Simulation summary

| crystal | space group | system | theory | remark | result |
|---|---|---|---|---|---|
| rhombohedral La₄N₂O (11-20) surface | R-3m, #166 | 3.6 Å film | PBEsol | - | workfunction 2.8 eV |
| cubic CaMnF₆ (001) surface | Fm-3m, #225 | 8.1 Å film | HSE06 | - | largest local magnetic moment (spin contribution) 2.858 Bohr magnetons |
| orthorhombic WPd₄Au | Pmmm, #47 | Li_{Pd} center (next to 4 Au, 7 Pd and 1 W), 1 in 24 | PBEsol | - | mean density of states in a window of roughly ±0.4 eV centred on EF 0.580 states/eV per atom |
| tetragonal MnCo₅ (101) surface | P4/mmm, #123 | 4.7 Å film | HSE06 | - | net magnetization 2.3 μB per atom |
| tetragonal BaAuAgGe₂ (100) surface | I-4m2, #119 | 6.9 Å film | PBEsol | - | surface energy per unit area 0.9 J/m2 |
| ordered In₀.₂₅Ga₀.₇₅ | - | film, in (100) orientation,, about 8 Å thick ({110} on the underlying tetragonal axes), with Pd for the outermost Ga | HSE06 | - | calculated band gap 0.0 eV |
| cubic Sr₂Ca₆Ir (111) surface | Fm-3m, #225 | 13.0 Å film | optB88-vdW | doubtful | mean density of states in a window of roughly ±0.2 eV centred on EF 0.595 states/eV per atom |
| trigonal PdAuNiSn₂ (11-20) surface | P3m1, #156 | 8.7 Å film | PET-OMat-S (machine-learned potential) | - | surface energy per unit area 0.7 J/m2 |
| hexagonal CrB₂ | P6₃/mmc, #194 | neutral V_{Cr} center, 48-atom cell | r2SCAN | - | mean density of states in a window of roughly ±0.4 eV centred on EF 0.333 states/eV per atom |
| orthorhombic Ti₂NbNi₃Cu₃Al₃ | Imm2, #44 | - | PBEsol | - | bulk modulus 172 GPa |
| La2PAs | R-3m | (11-20) surface, 4.3 Å film | HSEsol | - | calculated direct band gap 1.589 eV |
| tetragonal Ti₂Al | I4/mmm, #139 | Zn_{Al} center, 1 in 9 | PBEsol | - | mean density of states in a window of roughly ±0.4 eV centred on EF 0.890 states/eV per atom |